r²SCAN predicts that Hf2ZrMn [Cmcm, orthorhombic] has a quadrupole coupling size (Zr) of 14.3 MHz, a highest NQR line (Zr) of 3.91 MHz, a field gradient Vzz (Mn) of 5.97 ×10²¹ V/m², a field gradient's asymmetry (Mn) of 0.08, a quadrupole coupling size (Mn) of 47.6 MHz and a highest NQR line (Mn) of 14.3 MHz. r²SCAN gives Sc2Co3Si [R-3m, rhombohedral] a quadrupole coupling size (Co) of 38.9 MHz, a highest NQR line (Co) of 8.12 MHz, a field gradient Vzz (Si) of -1.07 ×10²¹ V/m² and a field gradient's asymmetry (Si) of 0.00.